formula; space group; method; volume [Å³/atom]
Cu3Ti4O12; Im-3; r2SCAN; 10.3